DFT results

We ran r2SCAN+rVV10 on the reaction [C5H14NSi]* + Cu(hfac)2 → hfac* + [C5H14NSi]Cu(hfac)* (Cu(hfac)2 = bis(hexafluoroacetylacetonato)copper) at a full inhibitor layer of (dimethylamino)trimethylsilane (bound by SiMe3(NMe2) → SiC5H14N* + ½ H2; 1.9 per nm²) on clean ruthenium (0001) surface (surface cell area 1.57 nm²) (remark: not checked against measurements) and found that its ΔE<sub>r</sub> for forming the adsorbed products from the non-interacting reactants is -1.51 eV. We ran rev-vdW-DF2//r2SCAN+rVV10 on the reaction [C4H9S]* + HfCl4 → Cl* + [C4H9S]HfCl3* at a full inhibitor layer of butanethiol (bound by BuSH + OH* → C4H9S* + H2O; 3.8 per nm²) on hydroxylated m-HfO<sub>2</sub>(-111) (2.3 terminal OH/nm², 2.3 bridging OH/nm²) (surface cell area 1.31 nm²) (remark: not checked against measurements) and found that its reaction energy from the separated reactants to the separated products is 0.44 eV. When the reaction RuCpEt(CO)2 → Ru(C5H5)Et(CO)* + CO* (RuCpEt(CO)2 = dicarbonyl(cyclopentadienyl)(ethyl)ruthenium) at a full inhibitor layer of butanethiol (bound by BuSH → C4H9S* + ½ H2; 5.6 per nm²), less one molecule per cell, on clean TiN(100) surface (surface cell area 1.78 nm²) is calculated with rev-vdW-DF2//r2SCAN+rVV10 (remark: not checked against measurements; the inhibitors move aside, over an unknown barrier; the reference layer relaxed to a lower form), the ΔE<sub>r</sub> for forming the adsorbed products from the non-interacting reactants is 1.98 eV. We ran optB88-vdW//r2SCAN+rVV10 on the reaction O-H* + HfCp(NMe2)3 → O-Hf(C5H5)(NMe2)2* + HNMe2 (HfCp(NMe2)3 = (cyclopentadienyl)tris(dimethylamido)hafnium) on hydroxylated hexagonal La<sub>2</sub>O<sub>3</sub>(0001) (10.0 OH/nm²) (surface cell area 1.20 nm²) (remark: not checked against measurements; the slab has a lower form; the surface has many forms, and lower ones may exist) and found that its ΔE<sub>r</sub> for forming the adsorbed products from the non-interacting reactants is -1.94 eV, its reaction energy from the separated reactants to the separated products is -1.79 eV and its energy of desorption of the volatile product is 0.15 eV. When the reaction Cl* + MoF6 → F* + MoF5Cl on β-Si3N4(0001) with 6.0 Cl and 6.0 NH per nm² (1.50 nm² cell) is calculated with HSE06-D3(BJ)//r2SCAN+rVV10 with a ωB97M-V cluster correction (remark: not checked against measurements), the ΔE<sub>r</sub> for forming the adsorbed products from the non-interacting reactants is -0.61 eV, the reaction energy from the separated reactants to the separated products is -0.20 eV and the energy of desorption of the volatile product is 0.41 eV. We ran rev-vdW-DF2//r2SCAN+rVV10 on the reaction Ru(tmm)(CO)3 → Ru(tmm)(CO)2* + CO (Ru(tmm)(CO)3 = tricarbonyl(trimethylenemethane)ruthenium) on hydroxylated α-cristobalite SiO<sub>2</sub>(101) (4.9 single silanols/nm²) (surface cell area 1.63 nm²) (remark: not checked against measurements) and found that its ΔE<sub>r</sub> for forming the adsorbed products from the non-interacting reactants is 0.97 eV, its reaction energy from the separated reactants to the separated products is 1.00 eV and its energy of desorption of the volatile product is 0.03 eV. When the reaction N-H* + Hf(OtBu)4 → N-Hf(OtBu)3* + tBuOH (Hf(OtBu)4 = tetrakis(tert-butoxo)hafnium) on amorphous Si<sub>2</sub>N<sub>2</sub>O with surface coverages of 1.7 nm⁻² for NH<sub>2</sub>, 3.4 nm⁻² for OH and 3.4 nm⁻² for NH (surface cell area 1.18 nm²) is calculated with r2SCAN+rVV10 (remark: not checked against measurements; its edge-sharing tetrahedra may be unusually reactive; one patch of a glass that a learned potential made; the slab has a lower form), the ΔE<sub>r</sub> for forming the adsorbed products from the non-interacting reactants is -1.11 eV, the reaction energy from the separated reactants to the separated products is -0.11 eV, the reaction energy including product desorption, relative to the separated reactants, with the surface annealed is -0.34 eV and the energy of desorption of the volatile product is 1.00 eV. When the reaction [C6H6N]* + Si(OH)(OtBu)3 → OH* + [C6H6N]Si(OtBu)3* (Si(OH)(OtBu)3 = tris(tert-butoxy)(hydroxy)silane) at a full inhibitor layer of aniline (bound by aniline → C6H6N* + ½ H2; 2.7 per nm²), less one molecule per cell, on clean tungsten (110) surface (surface cell area 1.48 nm²) is calculated with r2SCAN+rVV10 (remark: not checked against measurements), the ΔE<sub>r</sub> for forming the adsorbed products from the non-interacting reactants is -0.71 eV. We ran HSE06-D3(BJ)//r2SCAN+rVV10 on the reaction Ru(tmm)(CO)3 → Ru(tmm)(CO)2* + CO (Ru(tmm)(CO)3 = tricarbonyl(trimethylenemethane)ruthenium) at a full inhibitor layer of (dimethylamino)trimethylsilane (bound by SiMe3(NMe2) + H* → SiC3H9* + C2H7N; 3.3 per nm²), less one molecule per cell, on Si<sub>0.5</sub>Ge<sub>0.5</sub>(100) terminated with OH on the Si atom and H on the Ge atom of every dimer, on alternate sides of the row (surface cell area 1.22 nm²) (remark: not checked against measurements; one random arrangement of the alloy) and found that its reaction energy from the separated reactants to the separated products is 0.91 eV. We ran r2SCAN+rVV10 on the reaction Si-H* + Ru(dmbd)(CO)3 → Si-Ru(CO)3(dmbd·H)* (Ru(dmbd)(CO)3 = tricarbonyl(2,3-dimethylbutadiene)ruthenium) on Si(110), with one H on each top Si atom (1.25 nm² cell) (remark: not checked against measurements) and found that its ΔE<sub>r</sub> for forming the adsorbed products from the non-interacting reactants is 0.40 eV. When the reaction C4H12NSi* → CH3* + C3H9NSi* at a full inhibitor layer of bis(dimethylamino)dimethylsilane (bound by SiMe2(NMe2)2 → SiC4H12N* + C2H6N*; 1.3 per nm²) on bare c-TaN(100) (distorted) (surface cell area 1.54 nm²) is calculated with rev-vdW-DF2//r2SCAN+rVV10 (remark: r2SCAN+rVV10 missed its lab check on layers' densities and losses; a structure isn't fully relaxed; its electronic state is in doubt; the ideal slab's distortion is peculiar to this cell; the products may lie far above their lowest places), the heat of reaction at the DFT energy level (ΔE), to adsorbed products is 0.48 eV. We ran r2SCAN+rVV10 on the reaction O-H* + HfCl4 → O-HfCl3* + HCl at a full inhibitor layer of 3-hexyne (bound by hexyne + H* → C6H11*; 2.8 per nm²) on Cu<sub>2</sub>O(100) surface bearing 5.6 bridging OH groups per nm², representing the native oxide of copper (surface cell area 1.43 nm²) (remark: not checked against measurements) and found that its reaction energy from the separated reactants to the separated products is -0.83 eV. When the reaction C6H9* + H2 → BuCCH + H* at a full inhibitor layer of 1-hexyne (bound by BuCCH → C6H9* + ½ H2; 6.1 per nm²) on clean copper (111) surface (surface cell area 1.48 nm²) is calculated with r2SCAN+rVV10 (remark: this method missed its lab check on layers' densities and losses), the ΔE<sub>r</sub> for forming the adsorbed products from the non-interacting reactants is -0.45 eV, the reaction energy from the separated reactants to the separated products is 1.37 eV, the reaction energy including product desorption, relative to the separated reactants, with the surface annealed is 1.10 eV and the energy of desorption of the volatile product is 1.82 eV. We ran rev-vdW-DF2//r2SCAN+rVV10 on the reaction O-H* + Mo(cht)(CO)3 → O-Mo(CO)3(cht·H)* (Mo(cht)(CO)3 = tricarbonyl(cycloheptatriene)molybdenum) on amorphous WO<sub>3</sub>, OH coverage 4.1 nm⁻² (native WOx model) (surface cell area 1.46 nm²) (remark: not checked against measurements; one patch of a glass that a learned potential made) and found that its ΔE<sub>r</sub> for forming the adsorbed products from the non-interacting reactants, with the surface annealed is -1.02 eV. When the reaction MoCl5 → MoCl4* + Cl* at a full inhibitor layer of trimethoxy(phenyl)silane (bound by SiPh(OMe)3 + H* → SiC8H11O2* + CH4O; 1.8 per nm²) on amorphous Al<sub>2</sub>O<sub>3</sub> surface with an OH density of 7.2 nm⁻² (surface cell area 1.11 nm²) is calculated with HSE06-D3(BJ)//r2SCAN+rVV10 (remark: not checked against measurements; in the adsorbed product the ligand only bridges to the surface; one patch of a glass that a learned potential made; the slab has a lower form), the ΔE<sub>r</sub> for forming the adsorbed products from the non-interacting reactants is -1.15 eV. We ran HSE06-D3(BJ)//r2SCAN+rVV10 on the reaction Mo(PhEt)(PhEt·H)* + H2 → MoH(PhEt)* + PhEt·H2 on amorphous Ta<sub>2</sub>O<sub>5</sub> surface with an OH density of 4.7 nm⁻² and chemisorbed O-Mo(PhEt)(PhEt·H)* formed when Mo(PhEt)2 reacts at O-H* with H transferred to one ethylbenzene ligand (surface cell area 1.27 nm²) (remark: not checked against measurements; one patch of a glass that a learned potential made; the precursor's own reaction is doubtful; the reference surface isn't in its lowest form; the slab has a lower form; the surface rearranged as it relaxed) and found that its ΔE<sub>r</sub> for forming the adsorbed products from the non-interacting reactants is 0.06 eV, its reaction energy from the separated reactants to the separated products is 0.20 eV and its energy of desorption of the volatile product is 0.15 eV.